Computed values

According to r2SCAN+rVV10, SnHBr3 (P21/c) has a nearest neighbours (H–Br) of 1.45 Å and a nearest neighbours (Sn–Br) of 2.75 Å. According to r2SCAN+rVV10, Sr3Pt4Sb4 (Immm) has a nearest neighbours (Pt–Sb) of 2.57 Å, a nearest neighbours (Sr–Sb) of 3.39 Å and a nearest neighbours (Sr–Pt) of 3.45 Å. According to r2SCAN, Hf2ZrRh (P4/mmm) has a nearest neighbours (Hf–Rh) of 2.82 Å and a nearest neighbours (Hf–Zr) of 3.11 Å. At the r2SCAN level, La2RhPtIn4 (Amm2) shows a nearest neighbours (La–Rh) of 2.79 Å, a nearest neighbours (Pt–In) of 2.80 Å, a nearest neighbours (Rh–In) of 2.82 Å and a nearest neighbours (La–Pt) of 2.98 Å. At the r2SCAN level, CuInHfS3 (Cmcm) shows a nearest neighbours (Cu–S) of 2.27 Å, a nearest neighbours (Hf–S) of 2.57 Å and a nearest neighbours (In–S) of 3.08 Å. At the r2SCAN+rVV10 level, C26H28CoN2O10 (P-1) shows a nearest neighbours (H–O) of 0.98 Å, a nearest neighbours (H–C) of 1.08 Å, a nearest neighbours (C–O) of 1.26 Å, a nearest neighbours (N–C) of 1.34 Å, a nearest neighbours (C–C) of 1.38 Å and a nearest neighbours (N–Co) of 2.09 Å. At the r2SCAN+U level, Ba2Mg2MnF10 (C2/m) shows a nearest neighbours (Mg–F) of 1.92 Å, a nearest neighbours (Mn–F) of 2.04 Å and a nearest neighbours (Ba–F) of 2.60 Å. At the r2SCAN level, LaPtAuGa2 (P4/nmm) shows a nearest neighbours (Pt–Ga) of 2.53 Å, a nearest neighbours (Au–Ga) of 2.55 Å and a nearest neighbours (La–Au) of 3.35 Å. At the r2SCAN level, Sr3Pd3Au (C2/m) shows a nearest neighbours (Pd–Pd) of 2.60 Å, a nearest neighbours (Pd–Au) of 2.65 Å, a nearest neighbours (Sr–Pd) of 3.19 Å and a nearest neighbours (Sr–Au) of 3.21 Å. At the r2SCAN+U level, CrTiO3 (P1) shows a nearest neighbours (Ti–O) of 1.93 Å and a nearest neighbours (Cr–O) of 1.97 Å. At the r2SCAN+rVV10 level, Eu4Sb2O (I4/mmm) shows a nearest neighbours (Eu–O) of 2.42 Å and a nearest neighbours (Eu–Sb) of 3.27 Å. According to r2SCAN, Ca6Cu3Ge5 (Cm) has a nearest neighbours (Cu–Ge) of 2.52 Å, a nearest neighbours (Ge–Ge) of 2.55 Å, a nearest neighbours (Ca–Cu) of 2.96 Å and a nearest neighbours (Ca–Ge) of 3.00 Å. According to r2SCAN, MgZrTi3S8 (R-3m) has a nearest neighbours (Ti–S) of 2.44 Å, a nearest neighbours (Zr–S) of 2.54 Å and a nearest neighbours (Mg–S) of 2.56 Å. At the r2SCAN level, TiInBi (Ima2) shows a nearest neighbours (Ti–Ti) of 2.83 Å, a nearest neighbours (Ti–In) of 2.97 Å and a nearest neighbours (Ti–Bi) of 3.01 Å. At the r2SCAN level, LaPd9Cu3 (C2/m) shows a nearest neighbours (Cu–Cu) of 2.52 Å, a nearest neighbours (Pd–Cu) of 2.52 Å and a nearest neighbours (La–Pd) of 3.14 Å. At the r2SCAN+U level, CsLaCuO3 (C2/m) shows a nearest neighbours (Cu–O) of 1.93 Å, a nearest neighbours (La–O) of 2.43 Å and a nearest neighbours (Cs–O) of 2.97 Å.